Calculations on molybdenum replacing silicon (site 5 of 5) in 15R-CSi (x_Mo = 20%) with hybrid DFT (HSE06) yield a calculated gap between filled and empty levels of 0.000 eV.
With DFT (PBEsol), we obtain for rhodium replacing zinc in TeZn (space group F-43m) (site fraction 1/16) (remark: doubtful) a substitution energy of 2.04 eV.
With DFT (PBEsol), we obtain for Sr substituting for Ba (14-fold site) in BaGe2P2 (space group P42mc) (1 in 8) a calculated widest gap near the Fermi level of 0.352 eV and a calculated gap between filled and empty levels of 0.352 eV.
Calculations on La3O3S (space group R-3) with DFT (r2SCAN) yield an energy of formation of -3.39 eV per atom.
With DFT (r2SCAN), we obtain for Pb substituting for Al in purple plague (AuAl2) (space group Fm-3m) (1 in 16) a lattice constant a of 6.071 Å, a mean distance from the doped site to its 4 nearest neighbours of 2.757 Å and a change in volume per atom of 3.038 %.
With DFT (r2SCAN), we obtain for the CoPtSi (110) surface (space group F-43m) (9.6 Å thick layer) (remark: doubtful: it includes the strain energy of another functional's geometry) a surface energy of 2.07 J/m².
Calculations on CrGaSe3 (space group P21/m) with rVV10 yield a net moment of 0.60 μB per atom.
Calculations on C3Nb2VW (space group R3m) with r²SCAN+SOC yield a calculated band gap of 0.00 eV.
With DFT (r2SCAN), we obtain for germanium replacing arsenic (site 1 of 4) in As4CdIn4Se (space group R3m) (site fraction 1/16) (remark: doubtful: the moment doesn't fit the electron count, so bands are partly filled on this k-mesh) a net spin moment of the cell of 0.556 μB and a largest spin moment on one atom of 0.126 μB.
With LDA+U, we obtain for F6ScV (space group Fm-3m) (remark: doubtful: the run may have ended in a false, metastable or unconverged electronic or spin state) a density of states within about 0.4 eV of the Fermi level of 0.380 states/eV per atom and a largest spin moment on one atom of 1.927 μB.
With hybrid DFT (HSE06), we obtain for the cubic double perovskite Cl6Cs2InK (110) surface (15.4 Å thick layer) a mean distance to the nearest neighbour of 2.788 Å, a distance between the film's outermost nuclei of 14.77 Å and a shortest distance between two atoms of 2.451 Å.
With PET-OMat-S (machine-learned potential), we obtain for cadmium replacing copper in AsCaCu (space group P31m) (site fraction 1/9) a substitution energy of 0.28 eV.
With DFT (r2SCAN), we obtain for silver replacing zinc (site 7 of 7) in ordered Hg0.125Zn0.875S0.875Te0.125 (space group Pm) (site fraction 1/14) a lattice constant a of 6.862 Å, a lattice constant b of 3.848 Å, a lattice constant c of 13.00 Å, a mean distance from the doped site to its 4 nearest neighbours of 2.561 Å and a change in volume per atom of 0.361 %.
Calculations on the Cu2PdSc2 (100) surface (space group P4/mbm) (13.7 Å thick layer) with r²SCAN+rVV10 yield a work function of 3.19 eV.
Calculations on a neutral sodium-on-lithium antisite in LiNa3O5W (space group P-1) (supercell size: 40 atoms, reference: pure elements) with hybrid DFT (HSE06) yield a defect formation energy of 0.91 eV.
Calculations on the RhRu3 (100) surface (space group Imm2) (6.7 Å thick layer) with MACE-MPA-0 (machine-learned potential) yield a surface energy of 2.99 J/m².
Calculations on CdSb5Si2Ti4 (space group C2) (near configuration) with TM (remark: doubtful: it includes the strain energy of another functional's geometry) yield an interaction energy of the pair (negative for attraction) of 0.319 eV.
With DFT (PBEsol), we obtain for a neutral platinum vacancy (site 5 of 5) in La2PPt8 (space group Cm) (supercell size: 33 atoms, reference: pure elements) a defect formation energy of 2.11 eV.
With DFT (r2SCAN), we obtain for the (100) surface of U3O8 (space group Cmmm) (6.9 Å film) an electron affinity of 4.84 eV.
With hybrid DFT (HSE06), we obtain for orthorhombic GdO3V (remark: not the ground state) a net moment of 1.80 μB per atom.
Calculations on CoMoNi2Si4W (space group Cm) with optB88-vdW (remark: doubtful: it includes the strain energy of another functional's geometry) yield an energy of mixing from W2CoNi2Si4 and Mo2CoNi2Si4 in the Imm2 structure of 1.350 meV/atom.
With mBEEF, we obtain for CuLaPdSn2 (space group P21/m) a density of states within about 0.2 eV of the Fermi level of 0.442 states/eV per atom.
Calculations on copper replacing palladium (11-fold site) in PPd2 (space group P31m) (site fraction 1/18) with DFT (PBEsol) yield a density of states within about 0.4 eV of the Fermi level of 0.514 states/eV per atom.
Calculations on arsenic replacing selenium in Ba2O2RuSe2 (space group C2/m) (x_As = 25%) with r²SCAN+rVV10 yield a net spin moment of the cell of 3 μB and a largest spin moment on one atom of 1.221 μB.
Calculations on a sheet of Bi2Te3 (space group R3m) (2 layers) with DFT (LDA) yield a calculated smallest direct gap of 0.550 eV. In the lab, bulk Bi2Te3 (R-3m) shows a smallest direct gap of 0.18 eV.
Calculations on a neutral selenium vacancy (next to 2 Ti and 1 V) in a sheet of Se6TiV2 (27 atoms per supercell) with HISS (remark: doubtful: this k-mesh is coarse for a metal) yield a work function of 6.05 eV.
With DFT (LDA), we obtain for silicon replacing tin (next to 3 Ge and 1 Sn) in ordered Sn0.4Ge0.6 (space group Cm) (site fraction 1/12) a density of states within about 0.4 eV of the Fermi level of 0.087 states/eV per atom.
With MACE-MPA-0 (machine-learned potential), we obtain for GaPtSi (space group P4/nmm) an energy of formation of -0.54 eV per atom.
Calculations on AgRh2Sn4 (space group R-3m) with DFT (PBEsol) yield an energy of formation of -0.33 eV per atom.
With hybrid DFT (HSE06), we obtain for Si substituting for O in ZrGeO4 (space group I41/a) (6.25% Si) a lattice constant c of 10.79 Å, a mean distance from the doped site to its nearest neighbour of 1.715 Å and a change in volume per atom of 11.78 %.
Calculations on the Cl6MgMnRb (100) surface (space group C2) (13.0 Å thick layer) with DFT (r2SCAN) yield a net moment of 0.44 μB per atom.
With r²SCAN+SOC, we obtain for the AgCu6 (110) surface (space group Immm) (4.2 Å thick layer) (remark: doubtful: it includes the strain energy of another functional's geometry) a surface energy of 1.40 J/m².